Calculated properties

* Y2Ru2Al [Immm]: r2SCAN enthalpy of formation -0.51 eV per atom
* HfMg16O32Ti7 [C2]: r²SCANh enthalpy of formation -3.20 eV per atom
* Zn3Zr [P6_3/mmc]: r2SCAN enthalpy of formation -0.32 eV per atom
* In3Os [P4_2/mnm]: r²SCAN+rVV10 enthalpy of formation -0.05 eV per atom